formula & system & method & remark & electronic spin-state splitting E_quartet − E_doublet [eV] \\
\hline
gaseous IrOBr⁺ & doublet, cation of: bromooxoiridium & r²SCAN-D4//ωB97X-D3(BJ) & - & 0.17 \\
gaseous Ti(OtBu) & name: (tert-butoxo)titanium & ωB97M-V//ωB97X-D3(BJ) & a ground state's spin is unsure & 0.09 \\
gaseous RuH2F2⁻ & doublet, anion of: difluorodihydridoruthenium & PBE0-D3(BJ)//ωB97X-D3(BJ) & - & 0.24 \\
gaseous Ti(NEt2)2⁻ & doublet, anion of: bis(diethylamido)titanium & ωB97M-V//ωB97X-D3(BJ) & - & 0.28 \\
gaseous RuCl4⁺ & doublet, cation of: ruthenium tetrachloride & r²SCAN-D4//ωB97X-D3(BJ) & - & 0.18 \\
gaseous PdO2⁻ & doublet, anion of: palladium dioxide & r²SCAN-D4//ωB97X-D3(BJ) & a ground state's spin is unsure & -0.05 \\
gaseous IrCl3(NH2) & name: amidotrichloroiridium & B2GP-PLYP-D3(BJ)//ωB97X-D3(BJ) & spin-contaminated & 0.08 \\
gaseous FeCpMe(CO)⁻ & doublet, anion of: carbonyl(cyclopentadienyl)(methyl)iron & B2GP-PLYP-D3(BJ)//ωB97X-D3(BJ) & spin-contaminated & 0.01 \\
gaseous ZrI2⁻ & doublet, anion of: zirconium diiodide & B2GP-PLYP-D3(BJ)//ωB97X-D3(BJ) & a ground state's spin is unsure & 0.17 \\
gaseous La(iPrCp)⁻ & doublet, anion of: (isopropylcyclopentadienyl)lanthanum & B2GP-PLYP-D3(BJ)//ωB97X-D3(BJ) & spin-contaminated & 0.50 \\
gaseous Ta(NEt2)3⁻ & doublet, anion of: tris(diethylamido)tantalum & PBE0-D3(BJ)//ωB97X-D3(BJ) & more diffuse functions might bind the anion more; the ion is at best metastable & 0.20 \\
gaseous PtO(OH) & name: hydroxooxoplatinum & ωB97M-V//ωB97X-D3(BJ) & - & 0.32 \\
gaseous RhCl2(OH)⁺ & doublet, cation of: dichloro(hydroxo)rhodium & r²SCAN-D4//ωB97X-D3(BJ) & - & 0.00 \\
gaseous Rh(hfac)⁻ & doublet, anion of: (hexafluoroacetylacetonato)rhodium & PBE0-D3(BJ)//ωB97X-D3(BJ) & - & 0.44 \\
gaseous Rh(O2CH)⁺ & doublet, cation of: (formato)rhodium & B2GP-PLYP-D3(BJ)//ωB97X-D3(BJ) & - & 0.28 \\
gaseous IrOBr⁻ & doublet, anion of: bromooxoiridium & ωB97M-V//ωB97X-D3(BJ) & a ground state's spin is unsure & 0.02 \\
gaseous Ru(MeCp)(NH2)⁻ & doublet, anion of: amido(methylcyclopentadienyl)ruthenium & r²SCAN-D4//ωB97X-D3(BJ) & - & 0.70 \\
gaseous Ru(dmpd) & name: (2,4-dimethylpentadienyl)ruthenium & B2GP-PLYP-D3(BJ)//ωB97X-D3(BJ) & - & 0.46 \\
gaseous WSCl2⁻ & doublet, anion of: dichlorosulfidotungsten & r²SCAN-D4//ωB97X-D3(BJ) & a ground state's spin is unsure & -0.06 \\
gaseous WMe4⁻ & doublet, anion of: tetramethyltungsten & r²SCAN-D4//ωB97X-D3(BJ) & - & 0.36 \\
gaseous Mo(allyl)(CO)2 & name: (allyl)dicarbonylmolybdenum & PBE0-D3(BJ)//ωB97X-D3(BJ) & a ground state's spin is unsure & 0.15 \\
gaseous OsH4⁺ & doublet, cation of: osmium tetrahydride & r²SCAN-D4//ωB97X-D3(BJ) & - & 0.38 \\
gaseous Fe(NO)2⁺ & doublet, cation of: dinitrosyliron & B2GP-PLYP-D3(BJ)//ωB97X-D3(BJ) & the quartet is spin-contaminated, so the true gap may differ much & 0.42 \\
gaseous Ti(C5Me5)(OMe)⁻ & doublet, anion of: methoxo(pentamethylcyclopentadienyl)titanium & r²SCAN-D4//ωB97X-D3(BJ) & a ground state's spin is unsure; more diffuse functions might bind the anion more & -0.07 \\
gaseous MoCl2(PMe3)2⁻ & doublet, anion of: dichlorobis(trimethylphosphine)molybdenum & PBE0-D3(BJ)//ωB97X-D3(BJ) & a ground state's spin is unsure & 0.01 \\
gaseous RuO2I2⁻ & doublet, anion of: diiododioxoruthenium & B2GP-PLYP-D3(BJ)//ωB97X-D3(BJ) & - & 0.29 \\
gaseous BiBr⁻ & doublet, anion of: bismuth monobromide & B2GP-PLYP-D3(BJ)//ωB97X-D3(BJ) & - & 0.18 \\
gaseous Ir(Me-amd)⁻ & doublet, rearranged, anion of: (N,N'-dimethylacetamidinato)iridium & B2GP-PLYP-D3(BJ)//ωB97X-D3(BJ) & spin-contaminated & 0.07 \\
gaseous Ru(C2H4)⁻ & doublet, anion of: (ethylene)ruthenium & PBE0-D3(BJ)//ωB97X-D3(BJ) & - & 0.09 \\
gaseous MoO(NMe2)2⁻ & doublet, anion of: bis(dimethylamido)oxomolybdenum & PBE0-D3(BJ)//ωB97X-D3(BJ) & - & 0.13 \\
gaseous Ir(OMe)2 & name: dimethoxoiridium & PBE0-D3(BJ)//ωB97X-D3(BJ) & a ground state's spin is unsure & 0.18 \\
gaseous Fe(C4H6)(CO)2⁺ & doublet, cation of: (butadiene)dicarbonyliron & B2GP-PLYP-D3(BJ)//ωB97X-D3(BJ) & a ground state's spin is unsure & 0.42 \\